Calculated properties

F_3c with Ge and La neighbors in ZrO2 (Δμ(O) = −3.1 eV) by VASP (PBEsol, Makov-Payne) -> depth of the first electron 0.606 eV, optical depth of the first electron 2.03 eV, binding energy 0.845 eV
lone Sn in HfO2 at Δμ(O) = −4 eV by VASP (PBEsol, Makov-Payne) -> depth of the first electron 0.444 eV, optical depth of the first electron 1.40 eV, correlation energy U -0.226 eV, binding energy 0.000 eV